DFT results

## AlGa2P2As in Imm2
GFN1-xTB (tight binding) results
shear modulus (Hill average): 34.53 GPa
Young's modulus (Hill average): 87.25 GPa

## InGe14Si3 in P31m, near configuration
GGA-PBEsol results
remark: doubtful: the reference from which the result counts may be unsound
interaction energy of the pair (negative for attraction): 0.391 eV

## HfSSe in P3m1, sheet, 1 layer
LDA results
mean electron mass: 0.35 electron masses

## MgZnHgTe3 (100) surface in Imm2, film 8.9 angstroms in thickness
GGA-PBE results
computed band gap: 1.64 eV

## trigonal Te in P3121, (0001) surface, 7.9 Å film
PBE+D3(BJ) results
remark: doubtful: it includes the strain energy of another functional's geometry
surface energy: 0.88 J/m²

## Sc3GaN4 in R-3m, Co substituting for Ga, 1 in 4
LDA results
computed widest gap near the Fermi level: 0.517 eV
computed gap between filled and empty levels: 0.517 eV

## Ta in Im-3m, (001) surface, 5.0 Å film
SevenNet-0 (machine-learned potential) results
surface energy: 2.53 J/m²
experimental value: Ta (Im-3m): mean surface energy = 2.5 J/m² (solid at melting point)

## Ba2ScTaO6 in P4/mmm
GGA-PBE results
lattice constant a: 4.139 Å
lattice constant c: 8.423 Å

## In2GaNAs2 in Imm2, (100) surface, 7.7 Å film
PBE+D4 results
electron affinity: 4.08 eV

## GeSi2N4 in Cc
GGA-PBE results
mean distance from Ge to its 4 nearest neighbours: 1.848 Å

## Mg3SSe2 (100) surface in I-4m2, film 8.3 angstroms in thickness
PBE+D3(BJ) results
ionization potential: 6.33 eV

## Mg2Cd4S5Se in P3m1
HSE06 results
computed widest gap near the Fermi level: 2.489 eV
computed gap between filled and empty levels: 2.489 eV

## Si2CGe in Pmm2, neutral interstitial Ge, 32-atom supercell, elemental reference states
LDA results
remark: doubtful: it includes the strain energy of another functional's geometry
defect formation energy: 0.82 eV

## Ta2O5 (010) surface in Cmmm, film 19.5 angstroms in thickness
GGA-PBEsol results
mean distance to the nearest neighbour: 1.929 Å
distance between the film's outermost nuclei: 17.50 Å
shortest distance between two atoms: 1.876 Å

## L11 PtCu in R-3m, (11-20) surface, 8.1 Å film
MACE-MPA-0 (machine-learned potential) results
surface energy: 1.87 J/m²

## BiSbS3 in P-1, neutral Sb-site vacancy, 30-atom supercell, elemental reference states
PBE+D3(BJ) results
defect formation energy: 2.73 eV